Relaxed structures from a DFT study of As on Al's site near the interface of Al2O3 on cation-terminated In0.5Ga0.5As(001)

They can include metastable forms and reference structures, such as a clean host or a free molecule. Learned potentials proposed many of the starting structures, and made any amorphous part.

A periodic cell (Al115As97Ga56H4In56O196, charge +1, net moment 1 μB), relaxed in HSE06:
524
Lattice="11.849 11.7451 0 -11.849 11.7451 0 0.4268 0.5867 31.418" pbc="T T T"
In -5.338 5.66 0.03
In -5.337 17.373 0.011
Ga -2.778 3.13 0.078
O -3.96 10.591 0.144
O 7.876 10.591 0.127
In -11.341 11.826 0.118
In 0.51 11.847 0.06
Ga -2.759 14.88 0.081
Ga 2.672 15.074 0.232
Ga 2.686 3.295 0.256
In -0.448 6.627 0.288
In -0.417 18.349 0.273
In -5.7 11.792 0.479
In 6.139 11.791 0.458
Ga 2.927 9.147 0.812
Ga 8.966 9.264 0.837
Ga -8.91 9.151 0.877
Ga -2.87 9.274 0.865
As 4.404 4.739 1.52
As 4.401 16.497 1.522
As -1.591 4.706 1.652
As -4.187 13.548 1.661
As 7.647 13.543 1.656
As -1.584 16.455 1.653
As -4.314 19.194 1.745
As -4.302 7.46 1.767
As 1.555 7.465 1.815
As 1.704 13.413 1.815
As 1.555 19.201 1.838
As -1.275 10.775 1.88
As 10.548 10.76 1.888
As -10.143 13.406 1.85
As -7.404 10.622 2.031
As 4.431 10.608 1.993
In 0.056 3.219 3.112
In -5.904 15.009 3.078
In 0.062 14.958 3.105
In 5.938 15.012 3.072
Ga 3.114 6.081 3.191
Ga -2.805 12.106 3.229
Ga 9.028 12.105 3.229
Ga -2.947 17.815 3.248
Ga 3.117 17.823 3.205
Ga -2.943 6.066 3.259
In -5.828 8.958 3.298
In 6.011 8.956 3.274
In 0.105 9.113 3.312
In 0.095 20.852 3.316
Ga -8.822 12.087 3.422
Ga 3.024 12.086 3.389
As 1.699 4.626 4.629
As -4.191 10.533 4.632
As 7.643 10.527 4.623
As 1.699 16.364 4.632
As -1.524 1.839 4.71
As -4.314 4.617 4.695
As -7.493 7.592 4.74
As -1.526 7.576 4.678
As 4.354 7.593 4.729
As -7.363 13.55 4.726
As 4.479 13.543 4.71
As -1.516 13.587 4.712
As -4.311 16.366 4.694
As -1.535 19.317 4.679
As -10.153 10.533 4.8
As 1.703 10.541 4.792
In 0.116 6.123 6.112
Ga -2.868 9.071 6.145
Ga 8.972 9.072 6.141
In -5.79 11.99 6.129
In 6.051 11.989 6.122
In 0.114 17.865 6.108
In 0.054 0.31 6.153
Ga -2.909 3.222 6.194
Ga 3.054 3.219 6.167
In -5.852 6.13 6.166
In 5.994 6.133 6.16
Ga -8.804 9.075 6.242
Ga 3.048 9.078 6.235
In 0.06 12.054 6.153
Ga -2.905 14.97 6.192
Ga 3.054 14.956 6.165
As 1.681 1.747 7.627
As -1.502 4.69 7.617
As 4.405 4.681 7.642
As -4.251 7.617 7.619
As 1.666 7.591 7.645
As 7.594 7.618 7.617
As -7.404 10.562 7.637
As -1.517 10.553 7.614
As 4.443 10.562 7.638
As 10.326 10.552 7.611
As -4.24 13.464 7.646
As 1.683 13.49 7.63
As 7.602 13.461 7.644
As -1.502 16.435 7.617
As 4.405 16.42 7.641
As 1.663 19.331 7.645
In 0.077 3.207 9.095
Ga 3.045 6.138 9.104
Ga -2.865 6.156 9.08
In -5.84 9.076 9.108
In 0.062 9.078 9.084
In 6.009 9.078 9.108
Ga -8.798 12.022 9.089
Ga -2.869 12.002 9.108
Ga 3.052 12.021 9.093
Ga 8.976 12.001 9.107
In -5.84 14.951 9.092
In 0.078 14.953 9.095
In 6.008 14.95 9.095
Ga -2.866 17.904 9.076
Ga 3.045 17.878 9.103
In 0.059 20.822 9.08
As -10.191 10.548 10.538
As 1.658 10.551 10.544
As -4.232 16.438 10.546
As -4.23 4.688 10.55
As 1.66 4.696 10.563
As -1.506 7.6 10.575
As 4.423 7.585 10.572
As -4.236 10.531 10.575
As 7.611 10.533 10.578
As -7.437 13.493 10.563
As -1.5 13.473 10.576
As 4.409 13.495 10.567
As 10.349 13.469 10.575
As 1.659 16.44 10.565
As -1.507 19.345 10.573
As 4.422 19.327 10.569
Ga -2.859 3.227 12.015
Ga 3.031 3.229 11.996
Ga -2.887 9.044 12.036
Ga 3.007 9.049 11.972
Ga 8.963 9.044 12.035
In -5.804 12.048 12.013
In 6.047 12.057 12.015
Ga -2.862 14.979 12.009
Ga 3.028 14.976 12.003
Ga 3.003 20.79 11.971
In -5.801 6.148 12.058
In 6.049 6.148 12.059
In 0.091 6.152 12.072
In 0.088 12.005 12.062
In 11.938 11.998 12.058
In 0.092 17.9 12.072
As -7.449 10.513 13.354
As 4.394 10.526 13.355
As 1.657 1.809 13.478
As -1.482 4.651 13.539
As 4.421 4.663 13.479
As 1.666 7.646 13.549
As -1.536 10.504 13.497
As 10.32 10.495 13.497
As 7.629 13.546 13.495
As -4.225 13.553 13.483
As 1.648 13.562 13.49
As -1.486 16.4 13.535
As 4.418 16.413 13.479
As -4.197 7.582 13.575
As -4.201 19.33 13.575
As 1.661 19.392 13.553
Ga -8.776 12.011 14.755
Ga 3.068 12.019 14.764
Ga 3.056 6.119 14.929
In -5.862 9.139 14.878
In 5.998 9.168 14.868
Ga -2.867 12.046 14.9
Ga 8.989 12.026 14.906
Ga 3.055 17.869 14.935
In -0.036 9.012 15.04
In -5.875 14.945 14.987
In 5.979 14.958 14.983
In 0.09 3.219 15.076
Ga -2.827 6.064 15.061
In 0.075 14.974 15.089
Ga -2.822 17.819 15.058
In -0.044 20.749 15.057
As -10.251 10.706 16.221
As 1.58 10.722 16.226
As -4.404 10.764 16.309
As 7.446 10.764 16.331
As -7.326 13.217 16.326
As 4.504 13.255 16.322
As 4.488 7.61 16.354
As 4.508 19.314 16.372
As 1.775 4.695 16.483
As 10.379 13.349 16.484
As -1.491 13.36 16.497
As -4.203 16.29 16.516
As 7.643 16.295 16.522
As 1.756 16.454 16.484
As -1.456 7.457 16.661
As -1.461 19.186 16.683
Ga 2.881 9.077 17.416
Ga 2.903 20.794 17.402
Ga -3.086 9.12 17.496
Ga 8.761 9.102 17.515
Ga -8.771 14.633 17.625
Ga 3.066 14.672 17.641
In 6.417 6.492 17.707
In -5.427 6.455 17.789
In 0.428 0.518 18.006
In 0.406 12.269 18.021
Ga -2.995 14.568 18.024
Ga 8.884 14.587 17.991
O 1.532 19.744 18.15
O 1.562 7.974 18.18
In 0.469 6.194 18.253
In -5.768 12.127 18.282
In 6.066 12.217 18.265
In 0.502 17.936 18.301
O -4.45 8.159 18.392
O 7.375 8.166 18.478
O 1.634 2.136 18.598
O 1.611 13.896 18.595
O -4.025 13.246 18.95
O 7.858 13.267 18.918
O 4.341 15.103 18.943
H -2.188 3.729 19.008
O -7.511 15.002 18.976
O -9.003 10.002 19.084
O 2.818 10.023 19.099
O -3.077 10.164 19.123
O 8.806 10.2 19.116
H -2.25 15.462 19.057
O 3.52 6.019 19.47
O 3.371 17.773 19.516
Al 1.38 8.95 19.615
O 5.733 10.357 19.608
O -7.497 12.417 19.62
O 4.309 12.498 19.589
Al 1.38 20.729 19.581
Al 7.24 9.451 19.722
O -6.094 10.245 19.674
O -5.642 17.346 19.73
O 0.791 4.666 19.751
Al 4.602 4.747 19.79
Al -4.602 9.295 19.755
O 0.72 16.394 19.78
Al 4.589 16.604 19.788
O 6.073 17.6 19.781
O -0.307 21.11 19.833
O -0.301 9.369 19.855
O -0.209 11.802 19.939
O 11.709 11.795 19.943
Al 1.195 2.993 20.072
Al -1.635 10.652 20.129
Al 10.251 10.682 20.125
Al -7.784 10.761 20.149
Al 4.038 10.838 20.123
Al 1.162 14.729 20.082
O 0.017 7.006 20.467
O -0.037 18.735 20.48
Al -7.479 13.939 20.608
Al 4.396 14.025 20.578
Al 8.064 13.261 20.737
O -0.327 2.538 20.832
Al -3.833 13.212 20.765
O -0.376 14.274 20.826
Al 3.214 6.821 20.937
O -5.581 13.931 20.934
O 6.312 13.976 20.885
O 2.29 20.071 20.946
O 2.362 8.312 20.955
Al 3.112 18.562 20.998
O 2.64 2.968 21.105
O -2.268 12.251 21.129
O 9.637 12.292 21.104
O 2.617 14.699 21.096
Al 0.541 5.558 21.233
As 6.406 6.709 21.186
O -4.621 8.217 21.196
Al -0.8 8.36 21.337
O 7.261 8.577 21.278
Al 0.458 17.284 21.263
Al -0.788 20.13 21.34
Al -5.63 6.728 21.351
O -2.221 9.545 21.409
O -7.056 15.79 21.426
O 4.778 15.787 21.371
O -3.297 14.858 21.526
O 8.62 14.88 21.487
O -2.149 21.384 21.458
Al -0.41 12.612 21.628
Al 11.49 12.618 21.611
O 4.813 7.044 21.71
O -8.622 10.616 21.798
O 3.22 10.642 21.791
Al -1.499 3.317 21.948
O 2.239 5.692 21.947
O -4.487 11.933 21.949
O 7.413 11.971 21.913
Al -1.547 15.048 21.946
Al -5.133 15.391 21.926
Al 6.748 15.456 21.889
O 2.132 17.425 22
O 4.572 18.684 21.977
O -0.809 4.944 22.215
O -7.535 12.929 22.209
O 4.355 12.959 22.163
O -0.909 16.684 22.239
O 6.969 17.201 22.336
Al 3.113 4.125 22.449
O -10.548 12.708 22.393
O 1.272 12.688 22.377
Al 3.085 15.848 22.438
O -4.949 17.214 22.383
O -1.906 7.403 22.466
Al -3.316 8.556 22.489
Al 8.593 8.676 22.539
O 0.401 9.045 22.516
Al 2.219 9.248 22.464
O -1.928 19.188 22.451
O 0.387 20.824 22.535
Al 2.195 21 22.459
Al -5.855 12.814 22.644
Al 6.039 12.863 22.594
Al -2.836 11.495 22.809
Al 9.06 11.55 22.794
Al 2.908 12.144 22.794
Al -8.964 12.072 22.863
O -0.949 11.437 23.009
O 10.939 11.501 23.025
O -0.828 14.072 23.243
O -0.776 2.396 23.283
O 6.571 14.47 23.336
O -5.339 14.446 23.399
Al -1.517 6.038 23.476
Al -1.584 17.826 23.494
O 1.672 3.783 23.638
O 2.95 8.07 23.633
O 1.614 15.511 23.599
O 2.913 19.862 23.627
O -3.261 9.961 23.661
O 8.639 10.05 23.713
O 4.177 16.515 23.692
Al 1.078 2.087 23.799
O 4.18 4.83 23.759
O -4.202 7.685 23.829
O 7.666 7.773 23.827
Al -0.003 10.223 23.796
Al 1.063 13.822 23.779
Al 3.821 18.316 23.795
Al 0.005 22.008 23.812
O 8.912 12.963 23.935
Al -4.503 5.981 24.016
O 1.836 10.323 24.049
O -2.982 12.91 23.955
Al 3.757 6.557 24.137
Al -4.658 17.874 24.138
O 1.852 22.112 24.052
O -2.842 5.174 24.224
O -2.94 17.012 24.249
O 2.825 13.054 24.341
O -5.651 12.199 24.401
O 6.239 12.243 24.365
O -9.026 13.013 24.394
O -0.092 18.13 24.429
O -0.065 6.355 24.458
Al -4.483 13.506 24.614
Al 7.398 13.559 24.567
O 5.364 6.951 24.698
Al 1.188 16.876 24.713
O 5.288 18.558 24.736
Al 1.17 5.087 24.789
Al -1.516 13.448 24.905
Al 10.355 13.471 24.922
Al -3.64 8.942 25.09
Al 2.43 9.005 25.087
Al 8.229 9.007 25.114
Al 2.438 20.741 25.086
O -0.781 9.563 25.227
O 0.263 13.219 25.223
Al -6.757 16.189 25.239
O -5.056 16.542 25.231
Al 5.072 16.459 25.236
O 6.839 16.561 25.235
O 2.639 17.703 25.231
O -0.777 21.339 25.233
O 0.283 1.491 25.253
O 2.586 5.963 25.356
O -5.457 9.542 25.386
O 6.417 9.616 25.419
O -2.337 7.577 25.557
O -2.337 19.359 25.558
Al -3.28 4.167 25.727
Al -0.42 7.779 25.712
Al -3.293 15.921 25.693
Al -0.415 19.545 25.702
O -1.573 3.395 25.824
O -1.591 15.14 25.764
Al -6.427 8.163 25.884
Al 5.458 8.248 25.932
Al -5.726 11.213 25.881
Al 6.134 11.297 25.859
Al -8.14 13.123 25.923
Al 3.723 13.257 25.866
O -3.986 14.293 26.048
O 7.877 14.287 26.035
O -7.174 14.655 25.99
O 4.646 14.825 25.958
O 1.284 8.314 26.199
O 3.758 8.775 26.191
O 1.278 20.086 26.202
O 3.758 20.51 26.206
O -2.071 12.266 26.281
O 9.785 12.282 26.29
O 1.045 16.077 26.295
O 1.066 4.279 26.361
O 4.624 11.871 26.526
O -7.242 11.745 26.574
O -3.226 9.72 26.677
O 8.644 9.737 26.71
Al -1.53 10.524 26.686
Al 10.329 10.54 26.7
O 4.557 5.286 26.835
Al 0.768 12.816 26.826
Al 0.767 1.068 26.856
O 4.542 17.149 26.898
O 6.635 7.456 27.044
O 0.281 11.194 27.045
Al 2.632 16.876 26.994
O -0.683 18.336 27.046
Al -2.445 18.427 27.049
Al -0.414 3.668 27.145
Al 2.639 5.083 27.086
O -0.679 6.576 27.065
Al -2.445 6.675 27.065
O -5.265 7.506 27.093
O 2.421 13.258 27.103
Al -0.411 15.433 27.083
O 0.275 22.942 27.075
O -4.864 12.073 27.21
O 6.986 12.092 27.232
O -9.423 13.207 27.163
O -3.121 16.825 27.237
O -3.126 5.084 27.261
Al -3.357 13.052 27.378
Al 8.494 13.079 27.387
Al 2.621 8.09 27.578
Al 2.633 19.857 27.588
Al 4.859 15.457 27.726
Al -6.964 15.367 27.758
O -0.271 2.069 27.905
O -0.273 13.833 27.854
O 1.941 6.454 28.016
Al -4.198 8.871 28.024
Al 7.682 8.854 28.034
O 1.944 18.221 27.965
Al 5.642 6.307 28.065
Al 5.604 18.118 28.136
O 3.149 3.794 28.24
O -0.994 9.473 28.199
O 3.107 15.584 28.185
O -0.99 21.209 28.206
O 4.211 7.528 28.322
O 6.09 9.653 28.407
O -5.779 9.756 28.436
Al -6.396 12.066 28.383
Al 5.444 12.184 28.351
O -5.566 16.346 28.442
Al 0.288 17.968 28.44
O 4.187 19.339 28.415
Al 0.276 6.215 28.474
O -2.964 7.5 28.462
O -6.909 13.805 28.495
O 4.926 13.894 28.476
O -3.048 14.446 28.51
O 8.701 14.464 28.525
O 6.248 16.414 28.484
O -2.954 19.229 28.47
O 2.004 9.536 28.649
Al 0.406 10.426 28.595
Al 0.408 22.149 28.612
O -0.076 4.503 28.724
Al 3.095 13.734 28.739
Al -3.819 15.986 28.707
Al 7.982 16.016 28.729
O -0.078 16.258 28.677
O 1.996 21.275 28.686
O -2.579 12.095 28.843
Al -8.734 13.667 28.8
O 9.276 12.113 28.857
O 3.746 11.927 29.117
O -8.106 11.885 29.178
Al -1.219 13.149 29.229
Al 10.674 13.087 29.281
Al 5.214 8.523 29.388
Al -6.629 8.597 29.427
Al -1.838 8.505 29.452
O -3.386 9.542 29.494
O 8.481 9.539 29.502
Al -1.822 20.236 29.457
O 6.183 7.067 29.717
O -0.393 7.213 29.688
Al 3.072 10.486 29.721
O -0.044 11.775 29.706
O -0.372 18.949 29.677
O -5.642 7.152 29.753
Al -8.805 10.461 29.786
Al -3.736 11.191 29.803
Al 8.099 11.19 29.782
O 6.526 12.026 29.83
O -0.031 23.477 29.75
O 1.733 2.111 29.935
O -5.298 12.036 29.855
O 1.735 13.892 29.899
Al 0.653 15.295 30.014
Al 0.655 3.52 30.053
O -3.544 4.78 30.449
O -3.532 16.499 30.43
O 4.194 9.352 30.531
O -0.951 2.664 30.571
O -7.642 9.379 30.6
O -0.946 14.434 30.55
H -7.701 14.956 30.707
H 4.138 15.022 30.671
O 1.516 4.625 31.088
O 1.497 16.402 31.066
O -1.404 8.814 31.18
O 2.179 10.779 31.204
O -1.392 20.539 31.184
O -9.686 10.755 31.271
